First-principles data

- amorphous In-Ga oxide (In:Ga = 1:2), Ga atom (bonded to 4 O; 2.98 Å from the defect) at an O vacancy holding one H (charge +1; as H on metal; the missing O was bonded to 2 In and 1 Ga; nearest metals Ga at 1.9 Å, In at 2.7 Å, Ga at 3.0 Å, Ga at 3.2 Å and In at 3.2 Å): LAK on r2SCAN geometries (remark: such values missed their lab check; a learned potential made the glass) gallium-71 quadrupolar coupling C_Q 23.7 MHz
- amorphous Ga-Zn mixed oxide with a molar Ga-to-Zn ratio of 2:1, Ga atom (bonded to 5 O; 3.81 Å from the defect) at interstitial H (charge -1; as a hydroxyl; nearest metals Ga at 2.5 Å, Zn at 2.5 Å, Ga at 2.5 Å, Ga at 2.7 Å and Ga at 2.8 Å): HSE06 on r2SCAN geometries (remark: such values missed their lab check; a learned potential made the glass; metals trap two of the electrons; the sign means little, as η is near 1) gallium-71 quadrupolar coupling C_Q -18.7 MHz
- amorphous Ga-Zn mixed oxide with a molar Ga-to-Zn ratio of 5:1, Ga atom (bonded to 4 O at 1.81 to 1.88 Å) (the 2nd highest in coupling of 3 such), defect-free, quenched sample 5: r2SCAN with semicore states (remark: such values missed their lab check; a learned potential made the glass) gallium-71 quadrupolar coupling C_Q 18.3 MHz